Simulation summary

PBE run on GeSbTi(100) surface [P4/nmm], slab thickness = 5.5 Å (remark: doubtful: it includes the strain energy of another functional's geometry) finished: E_surf = 1.28 J/m2
PBE run on Al12W(001) surface [Im-3], slab thickness = 7.6 Å finished: E_surf = 1.14 J/m2
LDA run on K2Sn2CTe [P3m1], (11-20) surface, 3.8 Å film (remark: doubtful: it includes the strain energy of another functional's geometry) finished: E_surf = 0.32 J/m2
PET-MAD-S 1.6 (machine-learned potential) run on AlAsGaP(010) surface [Pmc21], slab thickness = 6.8 Å finished: E_surf = 0.63 J/m2
SevenNet-0 (machine-learned potential) run on KNi2Se2 [I4/mmm], (100) surface, 7.7 Å film finished: E_surf = 0.07 J/m2
PBE run on Ga3PAs2 [Imm2], (100) surface, 7.9 Å film (remark: doubtful: it includes the strain energy of another functional's geometry) finished: E_surf = 0.60 J/m2
PBE run on TiNbCN [P3m1], (11-20) surface, 8.9 Å film (remark: doubtful: it includes the strain energy of another functional's geometry) finished: E_surf = 2.39 J/m2
LDA run on GeSe4Tl2Zn(100) surface [I-42m], slab thickness = 11.9 Å (remark: doubtful: it includes the strain energy of another functional's geometry) finished: E_surf = 0.28 J/m2
LDA run on Ge3SSeTe(11-20) surface [P3m1], slab thickness = 5.9 Å (remark: doubtful: it includes the strain energy of another functional's geometry) finished: E_surf = 0.51 J/m2
PET-MAD-S 1.6 (machine-learned potential) run on AlGeSr(11-20) surface [P-6m2], slab thickness = 6.5 Å finished: E_surf = 0.95 J/m2
MACE-MPA-0 (machine-learned potential) run on Al5As6Ga(10-10) surface [P31m], slab thickness = 18.2 Å finished: E_surf = 0.60 J/m2
LDA run on rutile TiO2 [P42/mnm], (110) surface, 9.7 Å film finished: E_surf = 1.07 J/m2 [expt.: TiO2 (rutile, P42/mnm): mean surface energy = 2.2 J/m² (calorimetry)]
r²SCAN+D4 run on hexagonal CdTe(10-10) surface, slab thickness = 16.2 Å finished: E_surf = 0.31 J/m2
r2SCAN run on CoGe2Ni(010) surface [Pmc21], slab thickness = 11.7 Å finished: E_surf = 2.02 J/m2
PBEsol run on TlYS2 [R-3m], (11-20) surface, 7.9 Å film finished: E_surf = 0.69 J/m2
PBEsol run on Al3Rh(111) surface [Pm-3m], slab thickness = 13.3 Å finished: E_surf = 0.77 J/m2
PBEsol run on SnSiO4 [Pmn21], (100) surface, 6.0 Å film (remark: doubtful: it includes the strain energy of another functional's geometry) finished: E_surf = 1.29 J/m2
PBEsol run on NiPdSi2(001) surface [P21/m], slab thickness = 11.7 Å finished: E_surf = 1.94 J/m2
PET-OMAD-S+D3(BJ) (machine-learned potential) run on wurtzite SZn(11-20) surface, slab thickness = 5.7 Å finished: E_surf = 0.77 J/m2
r2SCAN run on AgCuNiSn [Pmn21], (100) surface, 4.5 Å film (remark: doubtful: it includes the strain energy of another functional's geometry) finished: E_surf = 1.00 J/m2
SevenNet-0 (machine-learned potential) run on monoclinic Ba2BiO6Ta(010) surface, slab thickness = 6.1 Å finished: E_surf = 0.46 J/m2
PET-MAD-S 1.6 (machine-learned potential) run on ordered In0.25Ga0.75Sb(11-20) surface [R3m], slab thickness = 6.7 Å finished: E_surf = 0.53 J/m2
EAM (force field) run on Fe2MoTi(110) surface [P4/mmm], slab thickness = 6.3 Å finished: E_surf = 1.98 J/m2
PET-OMat-S (machine-learned potential) run on TaW(100) surface [Cmmm], slab thickness = 8.0 Å finished: E_surf = 3.27 J/m2
PBEsol run on CN4Nb3Ta2(110) surface [I4/mmm], slab thickness = 4.4 Å finished: E_surf = 1.43 J/m2
r2SCAN run on Hf2TiC3 [P-3m1], (10-10) surface, 8.3 Å film (remark: doubtful: it includes the strain energy of another functional's geometry) finished: E_surf = 4.18 J/m2
PET-MAD-S 1.6 (machine-learned potential) run on Zr2CN [P4/mmm], (110) surface, 9.2 Å film finished: E_surf = 1.61 J/m2
PBEsol run on CdO5Se2(001) surface [C2/c], slab thickness = 7.8 Å finished: E_surf = 0.21 J/m2
EAM (force field) run on Mo2Ti(010) surface [P21/m], slab thickness = 8.8 Å finished: E_surf = 1.89 J/m2
vdW-DF-C09 run on Au2In3Sn(10-11) surface [R-3m], slab thickness = 8.0 Å (remark: doubtful: it includes the strain energy of another functional's geometry) finished: E_surf = 0.88 J/m2
PBEsol run on wurtzite InP(10-10) surface [P63mc], slab thickness = 3.6 Å finished: E_surf = 0.51 J/m2 [expt.: InP (F-43m): surface energy = 0.86 J/m² (single crystal, (110) face, indentation bend fracture)]
MACE-MPA-0 (machine-learned potential) run on rutile HfO2(001) surface [P42/mnm], slab thickness = 4.8 Å finished: E_surf = 2.24 J/m2